DFT results

Task: estimate the r2SCAN+rVV10 result for the band of the O-H stretch of weakly hydrogen-bonded OH bonded to Si (the higher in wavenumber of 2 such; 2 modes per cell) at the reacting site before the step O-SiMe3* + AlCl3 → O-AlCl2* + SiMe3Cl (earlier: SiMe3(NMe2) binds at O-H and loses NMe2 as HNMe2) on hydroxylated α-cristobalite SiO₂(101) (single silanols, 4.9 OH/nm²) (1.6 nm² per periodic cell) (remark: such values missed their lab check in r2SCAN+rVV10).
Answer: harmonic wavenumber of the band's lowest mode 3743 cm-1 and harmonic wavenumber of the band's highest mode 3760 cm-1